Simulation summary

Formula, Symmetry, System, Functional, ΔE vs. the undeformed cell [meV per atom], Mean biaxial stress (tension positive) [GPa]
galena (lead sulfide), "Fm-3m, No. 225", biaxially strained by -1.5% in the (001) plane, optB86b-vdW, 6.416, -2.575